formula & case & theory & remark & QTAIM charge of the attacked C center [e] & q_Bader of the double bond's other C [e] \\
\hline
a-C:H with a hydrogen content of 36 at.% (simulation cell C96H54) & reaction C=C + HBr → C(Br)-CH of one molecule with one C=C bond, at one 1.34 Å bond picked for a low transition state, with the attacked C bonded to 3 C, and the double bond's other C to 1 H and 2 C at angles of 119° and 126° to the bond, before the molecule comes & r2SCAN+rVV10 & the glass is a bond-switching model & 0.14 & -0.26 \\